## LaAuSe2 (C2/m), -1% isotropic strain within the (001) plane
DFT (PBEsol) results
lowest optical-branch frequency at the BZ center (negative for an imaginary mode): 24.94 cm^-1

## Cu2HgSnS4 (I-42m), -0.75% biaxial strain in the (001) plane
r2SCAN meta-GGA results
lowest optical-branch frequency at the BZ center (negative for an imaginary mode): 44.44 cm^-1

## MgCa3O4 (P-43m), at the lattice parameters of MgCd3O4
HISS results
lowest optical-branch frequency at the BZ center (negative for an imaginary mode): 151.0 cm^-1

## BaPdCuGa (R3m), (0001) in-plane biaxial strain of +3%, no out-of-plane cell relaxation
DFT (PBEsol) results
lowest optical-branch frequency at the BZ center (negative for an imaginary mode): 42.45 cm^-1

## Zn4OTe3 (P-43m), +3% isotropic strain within the (001) plane
PET-OMAD-S (machine-learned potential) results
lowest optical-branch frequency at the BZ center (negative for an imaginary mode): 58.14 cm^-1

## thiogallate-type cadmium aluminum selenide
DFT (PBEsol) results
lowest optical-branch frequency at the BZ center (negative for an imaginary mode): 64.48 cm^-1
ε_∞ (isotropic average): 6.479
n_avg (long-wavelength limit, mean over directions): 2.546
birefringence n_∥ − n_⊥ relative to the optic axis: -0.022

## InAlPSb (P222_1)
HSEsol results
lowest optical-branch frequency at the BZ center (negative for an imaginary mode): 52.90 cm^-1

## Sc2AsTe (P6_3/mmc), -2% isotropic strain within the (0001) plane
DFT (PBEsol) results
lowest optical-branch frequency at the BZ center (negative for an imaginary mode): 83.65 cm^-1

## In3Ga5P2As6 (R3m), [1-100], [0001] shear strain component = +2.4%
r2SCAN meta-GGA results
lowest optical-branch frequency at the BZ center (negative for an imaginary mode): 26.64 cm^-1

## Ba2Cu2STeSe (Cm), -1% isotropic strain within the (001) plane
r2SCAN meta-GGA results
lowest optical-branch frequency at the BZ center (negative for an imaginary mode): 49.86 cm^-1

## SnPb3S3Se (Pmmm)
PET-OMAD-S (machine-learned potential) results
lowest optical-branch frequency at the BZ center (negative for an imaginary mode): -52.53 cm^-1

## InSnSb (P6_3mc), ε_[0001] = +2.4%, uniaxial
r2SCAN meta-GGA results
lowest optical-branch frequency at the BZ center (negative for an imaginary mode): 43.55 cm^-1

## ZrRu2Sn (Fm-3m), -0.5% biaxial strain in the (001) plane
DFT (PBEsol) results
lowest optical-branch frequency at the BZ center (negative for an imaginary mode): 187.9 cm^-1

## BaGa2Te4 (Cccm), at the lattice parameters of SrGa2Te4
HSE06 hybrid DFT results
lowest optical-branch frequency at the BZ center (negative for an imaginary mode): 27.38 cm^-1

## Ca3ZnO4 (Cmmm)
r2SCAN+D3(BJ)-ATM results
lowest optical-branch frequency at the BZ center (negative for an imaginary mode): 13.29 cm^-1
ε_∞ (isotropic average): 3.866
n_avg (long-wavelength limit, mean over directions): 1.966

## La2OsPd (Amm2)
PET-OMat-S (machine-learned potential) results
remark: doubtful: it relaxed to a cell whose proportions differ from the given one's by over 8%
lowest optical-branch frequency at the BZ center (negative for an imaginary mode): 61.00 cm^-1

## TiSiC2 (P-4m2), ε_[001] = -1%, uniaxial
MACE-MPA-0 (machine-learned potential) results
lowest optical-branch frequency at the BZ center (negative for an imaginary mode): 122.0 cm^-1

## GaAl3B2Sb6 (P3m1)
r2SCAN meta-GGA results
lowest optical-branch frequency at the BZ center (negative for an imaginary mode): 35.15 cm^-1

## Sb4Se4BrCl3 (P3m1), ε_[1-100] = -3.6%, uniaxial
rVV10 results
lowest optical-branch frequency at the BZ center (negative for an imaginary mode): 51.09 cm^-1

## Ta2CB (P-6m2)
MACE-MPA-0 (machine-learned potential) results
lowest optical-branch frequency at the BZ center (negative for an imaginary mode): 114.1 cm^-1

## Ga4PAsSb2 (Pmm2)
PBEsol+D4+SOC results
lowest optical-branch frequency at the BZ center (negative for an imaginary mode): 44.00 cm^-1

## K4TeSe (P4/mmm), on the lattice of Rb4TeSe
vdW-DF3-opt2 results
lowest optical-branch frequency at the BZ center (negative for an imaginary mode): 55.82 cm^-1

## GeSi5C2 (Pmm2), [100] axis strained by +3.6%, remaining dimensions unchanged
r2SCAN meta-GGA results
lowest optical-branch frequency at the BZ center (negative for an imaginary mode): 115.2 cm^-1

## V5Mo2 (I4/mmm)
PET-OMAD-S (machine-learned potential) results
lowest optical-branch frequency at the BZ center (negative for an imaginary mode): 53.00 cm^-1

## In2S2BrI (Cm)
HSE06+D3 results
lowest optical-branch frequency at the BZ center (negative for an imaginary mode): 27.94 cm^-1

## TiSnTe4 (P3m1), (0001) in-plane biaxial strain of +1.5%, no out-of-plane cell relaxation
rVV10 results
lowest optical-branch frequency at the BZ center (negative for an imaginary mode): 13.15 cm^-1

## titanium orthosilicate (TiSiO4) (Cmmm)
DFT (PBEsol) results
lowest optical-branch frequency at the BZ center (negative for an imaginary mode): 80.02 cm^-1

## Rb2LaScS4 (P2/m)
r2SCAN meta-GGA results
lowest optical-branch frequency at the BZ center (negative for an imaginary mode): 59.36 cm^-1
ε_∞ (isotropic average): 4.712
n_avg (long-wavelength limit, mean over directions): 2.171

## Ti2Sn (I4/mmm), [001], [100] shear strain component = +3.6%
HSE06 hybrid DFT results
lowest optical-branch frequency at the BZ center (negative for an imaginary mode): 186.0 cm^-1

## GaAl3N2As2 (P3m1), at the lattice parameters of GaAl3N2P2
r2SCAN meta-GGA results
lowest optical-branch frequency at the BZ center (negative for an imaginary mode): 50.31 cm^-1

## scandium(III) selenide (Sc2Se3) (R-3c)
DFT-LDA results
lowest optical-branch frequency at the BZ center (negative for an imaginary mode): 72.64 cm^-1

## Ga5AlN6 (Cmmm), -2% biaxial strain in the (001) plane
r2SCAN meta-GGA results
lowest optical-branch frequency at the BZ center (negative for an imaginary mode): 133.4 cm^-1
ε_∞ (isotropic average): 6.636
n_avg (long-wavelength limit, mean over directions): 2.576